Computed values

## Sc2CuSi (Pmc21)
r2SCAN results
formation energy: -0.6 eV per atom

## TaW$_{4}$Bi (No. 129)
r2SCAN results
mass per unit volume: 16.34 g cm⁻³
energy relative to competing phases: 138 meV per atom
cohesive energy (E$_{coh}$): 6.95 eV per atom
D(E$_{F}$): 0.42 per eV per atom

## WMnIr$_{6}$ (No. 187)
r2SCAN results
bulk modulus K: 333 GPa

## LuBi3O6 (P21/m)
r2SCAN+U results
atomic volume: 17 Å^3/atom

## KSr$_{2}$Si$_{2}$PN$_{6}$ (No. 14)
PBEsol results
weighted surface energy γ̄ (Wulff shape): 0.54 J/m^2
surface area fraction of the dominant form on the equilibrium crystal shape: 75 %
ECS flatness: 5.54
elongation of the crystal's equilibrium form: 1.03
sphericity of the equilibrium crystal shape: 0.58
energy of formation of a 5 nm nanocrystal: -0.999 eV per atom

## Mo$_{3}$NiPt$_{2}$(131) (No. 65)
r2SCAN results
E$_{vac}$ − E$_{F}$: 5.0 eV

## RbAl$_{6}$O$_{2}$N$_{5}$(001) (No. 115)
r2SCAN+rVV10 results
remark: may be polar
surface energy per unit area: 2.6 J/m^2

## ScAlAs$_{2}$ (No. 122)
HSE06+D3 results
calculated band gap E$_{g}$: 1.9 eV